Calculated properties

1. DyThNi₄ (Pmmm): DFT (r2SCAN) shear modulus 18 GPa, Young's modulus 51 GPa
2. Sn5S (Pmma): r²SCAN+rVV10 formation energy -0.05 eV per atom